Simulation summary

r2SCAN run on Tl4PbU3O12 (Im-3m) finished: elastic shear modulus = 43 GPa, E-modulus = 114 GPa
r2SCAN run on scandium tin oxide Sc4SnO (C2/c, monoclinic) finished: elastic shear modulus = 42 GPa, E-modulus = 108 GPa
r2SCAN run on Ba3Ca2Si2N6 (C2/c, monoclinic) finished: elastic shear modulus = 36 GPa, E-modulus = 93 GPa
r²SCAN+rVV10 run on cesium hexafluorogermanate (Fm-3m, cubic) finished: elastic shear modulus = 7 GPa, E-modulus = 20 GPa
r2SCAN run on ScMnCo (Imma) finished: elastic shear modulus = 56 GPa, E-modulus = 142 GPa
r2SCAN run on PrYSiO4Te (Pbcm, orthorhombic) finished: elastic shear modulus = 55 GPa, E-modulus = 142 GPa
r²SCAN+rVV10 run on Bi2In3OF13 (P-1, triclinic) finished: elastic shear modulus = 33 GPa, E-modulus = 85 GPa
r2SCAN run on niobium selenide Nb5Se4 (I4/m, tetragonal) finished: elastic shear modulus = 54 GPa, E-modulus = 141 GPa
r²SCAN+rVV10 run on Cs2Sc4O7 (C2/m) finished: elastic shear modulus = 45 GPa, E-modulus = 116 GPa
r2SCAN run on intermetallic MnFe6Ga6 (Immm, orthorhombic) finished: elastic shear modulus = 69 GPa, E-modulus = 176 GPa
r2SCAN run on Sc4AsS4 (I4/m, tetragonal) finished: elastic shear modulus = 53 GPa, E-modulus = 131 GPa
r2SCAN run on calcium chromium nitride Ca2CrN3 (C2/c, monoclinic) finished: elastic shear modulus = 52 GPa, E-modulus = 134 GPa
r²SCAN+rVV10 run on copper rhenium chloride Cu2ReCl6 (Pnn2, orthorhombic) finished: elastic shear modulus = 11 GPa, E-modulus = 30 GPa
r2SCAN run on intermetallic WNi6Sn (P21/m, monoclinic) finished: elastic shear modulus = 80 GPa, E-modulus = 214 GPa
r²SCAN+rVV10 run on tin ruthenium telluride Sn2RuTe2 (P21, monoclinic) finished: elastic shear modulus = 41 GPa, E-modulus = 103 GPa
r2SCAN run on Pb2Be8AlTaO14 (Pmc21, orthorhombic) finished: elastic shear modulus = 132 GPa, E-modulus = 326 GPa
r2SCAN run on NaSr2SbO4 (Pmn21) finished: elastic shear modulus = 38 GPa, E-modulus = 97 GPa
PBEsol run on Ni2Ge (P-62m) finished: elastic shear modulus = 65 GPa, E-modulus = 176 GPa
r2SCAN run on strontium titanium tin nitride Sr2TiSnN4 (I-4, tetragonal) finished: elastic shear modulus = 31 GPa, E-modulus = 85 GPa
r²SCAN+rVV10 run on Cs5Cu2In2ReSe10 (C2/c) finished: elastic shear modulus = 7 GPa, E-modulus = 18 GPa
r²SCAN+rVV10 run on Be4PTe2I (I-42m, tetragonal) finished: elastic shear modulus = 41 GPa, E-modulus = 99 GPa
r2SCAN run on Y3SiN4F (I4/mcm) finished: elastic shear modulus = 116 GPa, E-modulus = 285 GPa
r2SCAN run on AlV4SiO8 (F-43m) finished: elastic shear modulus = 101 GPa, E-modulus = 262 GPa
r2SCAN run on Rh3PdIn4 (I4/mmm) finished: elastic shear modulus = 55 GPa, E-modulus = 149 GPa
r²SCAN+rVV10 run on BaSiN2 (Cmce) finished: elastic shear modulus = 42 GPa, E-modulus = 111 GPa
r2SCAN run on Na2NbO2(AsO4) (C2/c, monoclinic) finished: elastic shear modulus = 31 GPa, E-modulus = 79 GPa
r2SCAN run on SrBAsO5 (P31) finished: elastic shear modulus = 51 GPa, E-modulus = 130 GPa
r²SCAN+rVV10 run on Na2ScSbTe4 (P2/m) finished: elastic shear modulus = 22 GPa, E-modulus = 55 GPa
r2SCAN run on lanthanum praseodymium fluoride LaPrF6 (P321, trigonal) finished: elastic shear modulus = 47 GPa, E-modulus = 125 GPa
r2SCAN run on manganese nitride Mn3N4 (Pnma, orthorhombic) finished: elastic shear modulus = 100 GPa, E-modulus = 257 GPa
r²SCAN+rVV10 run on KTeOF5 (P1, triclinic) finished: elastic shear modulus = 13 GPa, E-modulus = 33 GPa
r2SCAN run on half-Heusler TiNiSn (F-43m) finished: elastic shear modulus = 77 GPa, E-modulus = 194 GPa [experiment: shear modulus 67.5 GPa (half-Heusler, isotropic polycrystal, printed as c44, RUS), Young's modulus 171.6 GPa (half-Heusler, polycrystal, hot-pressed, RUS)]